Calculated properties

Q: What does AM05 give for SnSi4CGe4 (I-4m2)?
A: The near-Fermi-level density of states (DOS, window half-width ≈ 0.2 eV) is 0.161 states/eV per atom.

Task: estimate the mBEEF result for W2VS3Se3 (Cm) (-1.5% biaxial strain in the (100) plane).
Answer: near-Fermi-level density of states (DOS, window half-width ≈ 0.2 eV) 0.380 states/eV per atom

Q: What does HSE06 hybrid DFT give for CuFeBi (P4/nmm) (+1.6% uniaxial deformation along [001], cell otherwise fixed)?
A: The near-Fermi-level density of states (DOS, window half-width ≈ 0.2 eV) is 0.265 states/eV per atom, the spin polarisation of the electronic states near the Fermi level is 2.62 % and the maximum spin magnetic moment on a single atom is 3.108 Bohr magnetons.

Task: estimate the PBEsol+SOC result for CrRePt6 (P4/mmm).
Answer: near-Fermi-level density of states (DOS, window half-width ≈ 0.2 eV) 0.968 states/eV per atom, maximum spin magnetic moment on a single atom 3.083 Bohr magnetons and max. abs. orbital moment on a single atom 0.093 Bohr magnetons

Task: estimate the BEEF-vdW result for TaCo4Cu (F-43m) (+4.5% (001) biaxial strain, out-of-plane dimension fixed).
Answer: near-Fermi-level density of states (DOS, window half-width ≈ 0.2 eV) 1.363 states/eV per atom, spin polarisation of the electronic states near the Fermi level -57.35 % and maximum spin magnetic moment on a single atom 1.153 Bohr magnetons

Q: What does r²SCAN+SOC give for Zn2RhAl3 (R-3m) (at 10 GPa)?
A: The near-Fermi-level density of states (DOS, window half-width ≈ 0.2 eV) is 0.252 states/eV per atom.

Task: estimate the vdW-DF-C09 result for BaTaO2 (C2/m).
Answer: near-Fermi-level density of states (DOS, window half-width ≈ 0.2 eV) 0.719 states/eV per atom and average vF 3.433 10⁵ m/s

Task: estimate the vdW-DF-C09 result for PdSn4 (Ccce) (remark: doubtful).
Answer: near-Fermi-level density of states (DOS, window half-width ≈ 0.2 eV) 0.423 states/eV per atom

Task: estimate the BEEF-vdW result for Ti3TaCo4 (R-3m) (remark: doubtful: a missing or small moment may come from starting with too little spin, or none).
Answer: near-Fermi-level density of states (DOS, window half-width ≈ 0.2 eV) 1.123 states/eV per atom

Q: What does DFT (PBEsol) give for MoPt2-type VNi2 ((001) plane strained biaxially by +1.2%)?
A: The near-Fermi-level density of states (DOS, window half-width ≈ 0.2 eV) is 0.887 states/eV per atom, the average vF is 3.404 10⁵ m/s, the ΔE vs. the undeformed cell is 4.505 meV per atom and the average in-plane stress (tensile positive) is 5.205 GPa.

Task: estimate the DFT (PBEsol) result for YTiNbIr2 (I-4m2).
Answer: near-Fermi-level density of states (DOS, window half-width ≈ 0.2 eV) 0.670 states/eV per atom, GH 50.53 GPa, Young's modulus (Voigt–Reuss–Hill average) 137.9 GPa, C11 239.6 GPa, C12 124.9 GPa and C13 138.9 GPa

Task: estimate the DFT (PBEsol) result for Si2CGe (Pmc21) (-1.5% (100) biaxial strain, out-of-plane dimension fixed).
Answer: near-Fermi-level density of states (DOS, window half-width ≈ 0.2 eV) 0.069 states/eV per atom, ΔE vs. the undeformed cell 7.095 meV per atom and average in-plane stress (tensile positive) -5.211 GPa

Q: What does OFR2 give for NiAl4 (I4/m) ((001) plane strained biaxially by -2.4%)?
A: The near-Fermi-level density of states (DOS, window half-width ≈ 0.2 eV) is 0.418 states/eV per atom.

Q: What does v2-sregTM give for Zr3C2 (P4/mbm) (on the lattice of Zr3B2)?
A: The near-Fermi-level density of states (DOS, window half-width ≈ 0.2 eV) is 0.726 states/eV per atom.

Q: What does AM05 give for InAl2N2P (P3m1)?
A: The near-Fermi-level density of states (DOS, window half-width ≈ 0.2 eV) is 0.068 states/eV per atom.

Q: What does mBEEF give for D019 WIr3 (shear strain of +2.25% between the [11-20] and [1-100] directions)?
A: The near-Fermi-level density of states (DOS, window half-width ≈ 0.2 eV) is 0.518 states/eV per atom.

Q: What does AM05 give for Au6GaBi (Pmm2)?
A: The near-Fermi-level density of states (DOS, window half-width ≈ 0.2 eV) is 0.303 states/eV per atom.

Q: What does HSE12 give for Ti5Se4 (I4/m)?
A: The near-Fermi-level density of states (DOS, window half-width ≈ 0.2 eV) is 0.488 states/eV per atom.

Task: estimate the r2SCAN meta-GGA result for AuNiS2 (P2/c).
Answer: near-Fermi-level density of states (DOS, window half-width ≈ 0.2 eV) 0.574 states/eV per atom and energy per atom referenced to the C2/c structure 19.13 meV per atom

Q: What does r2SCAN meta-GGA give for PtIn2SnO6 (R3)?
A: The near-Fermi-level density of states (DOS, window half-width ≈ 0.2 eV) is 0.408 states/eV per atom.

Task: estimate the DFT (PBEsol) result for MgRuCuZn (Pmmm) (+2.4% biaxial strain in the (001) plane).
Answer: near-Fermi-level density of states (DOS, window half-width ≈ 0.2 eV) 0.483 states/eV per atom, average vF 3.953 10⁵ m/s, ΔE vs. the undeformed cell 11.00 meV per atom and average in-plane stress (tensile positive) 5.310 GPa

Task: estimate the EV93 result for Pt2Al3 (P-3m1).
Answer: near-Fermi-level density of states (DOS, window half-width ≈ 0.2 eV) 0.174 states/eV per atom

Task: estimate the r2SCAN meta-GGA result for Y2Cr2B3 (C2/m).
Answer: near-Fermi-level density of states (DOS, window half-width ≈ 0.2 eV) 0.589 states/eV per atom

Task: estimate the DFT (PBEsol) result for Au3Cu4Si (P4/mmm) (at a pressure of 6 GPa).
Answer: near-Fermi-level density of states (DOS, window half-width ≈ 0.2 eV) 0.293 states/eV per atom